Calculated properties

Our DFT code (PBE) gives MgO/NiO/MgO/Pd(100) at +1.5% strain a work function of 3.34 eV, an ordering energy of 162 meV, a film's stress of -13.4 N/m and a work of separation of 0.884 J/m².

PBE+U predicts that Ag(100)|MgO|NiO at −1.5% strain has a work function of 3.70 eV, an ordering energy of 69.2 meV, a film's stress of -2.88 N/m and a work of separation of 0.311 J/m².

PBE+U predicts that Ag(100)|NiO|NiO at −0.7% strain has a work function of 3.62 eV, an ordering energy of 59.6 meV, a film's stress of -2.08 N/m and a work of separation of 0.425 J/m².

Our DFT code (PBE) gives Au(100)|MgO|MgO|MnO at −2% strain a work function of 3.50 eV, an ordering energy of -52.4 meV and a work of separation of 1.50 J/m².

Our DFT code (PBE) predicts that the Ag(100)/MgO/MnO heterostructure at −1.2% strain has a work function of 3.20 eV, an ordering energy of -40.0 meV, a film's stress of -2.39 N/m and a work of separation of 0.892 J/m².

Our DFT code (PBE) gives Au(100)|NiO|MgO at −1% strain a work function of 3.46 eV, an ordering energy of 147 meV, a film's stress of 0.660 N/m and a work of separation of 0.560 J/m².

VASP (PBE+U) predicts that the Mo(100)/ZnO/MnO heterostructure at −1.2% strain has a work function of 2.82 eV, an ordering energy of 18.4 meV, a film's stress of -2.14 N/m and a work of separation of 2.88 J/m².

spin-polarised PBEsol gives Pt/Co3/Cu1 (ε = −2%) a work function of 4.64 eV.

Our DFT code (r2SCAN) gives NiO/NiO/Pd(100) under 2% tensile strain a work function of 3.82 eV, an ordering energy of 106 meV, a film's stress of -3.33 N/m and a work of separation of 1.37 J/m².

spin-polarised PBEsol predicts that Ru/Co3/Ru2/Pt2/Pd1 has a work function of 5.44 eV and a cap's work of separation of 5.40 J/m².

VASP (PBE+U) gives the silver (100) surface with successive layers of ZnO, NiO and MgO at a compressive strain of 2% a work function of 3.37 eV, an ordering energy of 62.0 meV and a work of separation of 0.292 J/m².

spin-polarised PBEsol gives the −1.6%-strained Ir/Co1/Ni3/Co1/Pd1/Zn1 multilayer a work function of 4.55 eV.

VASP (PBE+U) predicts that a MnO film on Mo(100) with a MgO buffer layer has a work function of 2.32 eV, an ordering energy of 6.08 meV, a film's stress of 3.10 N/m and a work of separation of 2.24 J/m².

Quantum ESPRESSO (ultrasoft) gives Pt/Co3/Re1/Pd1 at −2% strain a work function of 4.81 eV and a cap's work of separation of 6.06 J/m².

spin-polarised PBEsol gives the Cu/Co1/Ni3/Co1/Rh1/Pd1/Zn1 stack under +2% strain a work function of 4.61 eV.

Quantum ESPRESSO (ultrasoft) predicts that Os/Co2/Re1 (ε = −0.8%) has a work function of 5.51 eV and a cap's work of separation of 6.79 J/m².

spin-polarised PBEsol predicts that the strained Rh/Co3/Rh1/Zn1 heterostructure (ε = +2%) has a work function of 4.53 eV and a cap's work of separation of 4.88 J/m².

Quantum ESPRESSO (ultrasoft) predicts that the strained Pt/Co1/Re1/Ag1 heterostructure (ε = −0.8%) has a work function of 4.83 eV and a cap's work of separation of 6.72 J/m².

Quantum ESPRESSO (ultrasoft) gives the Co3 film on ruthenium with a capping layer of Re2 a work function of 5.36 eV and a cap's work of separation of 5.39 J/m².